{"formula": "trigonal potassium silver hafnium fluoride KAgHfF6", "sg": "#149", "case": "neutral silver self-interstitial (Ag_{i}), 27-atom supercell", "xc": "r2SCAN meta-GGA", "M_tot per cell [μB]": 1, "largest local magnetic moment (spin contribution) [μB]": 0.216}
{"formula": "orthorhombic yttrium tungsten carbide YWC2", "sg": "#62", "case": "carbon-site silicon (Si_{C}) (next to 2 W), 1/16 substitution", "xc": "DFT (PBEsol)", "density of states within about 0.4 eV of the Fermi energy [states/eV per atom]": 0.317}